Ag6F12Re (R-3, rhombohedral)
functional: r2SCAN
states at the Fermi level per eV per atom of its element (Ag 4d): 0.55
states at the Fermi level per eV per atom of its element (Re 5d): 1.61
states at the Fermi level per eV per atom of its element (F 2p): 0.18

AgPd4Sc (C2/m, monoclinic)
functional: r2SCAN
bulk modulus: 150 GPa

C30H40CoN6 (P-1)
functional: r²SCAN+rVV10 shifted to the HSE06 gap
onset of direct absorption at 1 per μm: 4.70 eV
calculated onset above band gap: 0.94 eV
onset of direct absorption at 10 per μm: 4.75 eV
direct absorption at 589 nm: 0.00 per μm
efficiency of an ideal solar cell 0.5 μm thick by direct absorption: 0.0 %

Ir3O8Ru (Immm, orthorhombic)
functional: r2SCAN
magnetic moment: 0.04 μB per atom

EuZn2 (Imma, orthorhombic)
functional: r2SCAN
volume: 21.6 Å³ per atom

Cs2S6Sb2U (C2/m, monoclinic)
functional: r²SCAN+rVV10
hole mass (along b): 1.1 m_e
hole mass (along c): 1.2 m_e
hole mass (normal to the bc plane): 18 m_e

Ru2SbTe3 (Pm, monoclinic)
functional: r2SCAN
states at the Fermi level: 0.28 per eV per atom

ZnB2C8N8 (P-3m1)
functional: r²SCAN+rVV10
electron density of states mass: 1.8 m_e
effective density of conduction states at 300 K: 6e+19 per cm³
distance to the next conduction band: 0.19 eV
hole mass: 6.5 m_e
hole density of states mass: 15 m_e
effective density of valence states at 300 K: 1.4e+21 per cm³

LaAuZn11 (C2/m)
functional: r2SCAN
volume: 16.1 Å³ per atom

Cr4F12W (I4/mmm, tetragonal)
functional: r²SCAN+U
calculated band gap: 1.01 eV

Mn2O9Sr3Zr (P-3m1, trigonal)
functional: r²SCAN+U
distance to the next valence band of its spin: 0.01 eV

CrTa (P6_3/mmc, hexagonal)
functional: r2SCAN
volume: 15.0 Å³ per atom

C8H8N2OS (P-1, triclinic)
functional: r²SCAN+rVV10 shifted to the HSE06 gap
onset of direct absorption at 1 per μm: 3.76 eV
calculated onset above band gap: 0.06 eV
onset of direct absorption at 10 per μm: 3.98 eV
direct absorption at 589 nm: 0.00 per μm
efficiency of an ideal solar cell 0.5 μm thick by direct absorption: 0.4 %

Se2SiY3 (Immm, orthorhombic)
functional: r2SCAN
states at the Fermi level per eV per atom of its element (Y 4d): 0.45
states at the Fermi level per eV per atom of its element (Si 3p): 0.11
states at the Fermi level per eV per atom of its element (Se 4p): 0.057

SrPd3In2 (P63/mmc)
functional: r2SCAN
unscreened plasma energy of free electrons: 5.58 eV
least unscreened plasma energy over polarisations: 4.53 eV
lowest plasmon: 10.66 eV
plasmonic quality −ε1/ε2 at 633 nm: 0.62
sunlight absorbed by an opaque piece: 32 %
daylight through a 10 nm film: 45 %

Co4O9Ta2 (P-3c1, trigonal)
functional: r²SCAN+U
elastic constant (C11): 285 GPa
elastic constant (C12): 150 GPa
elastic constant (C13): 119 GPa
elastic constant (C33): 272 GPa
elastic constant (C44): 46.3 GPa
elastic constant (C14): 9.4 GPa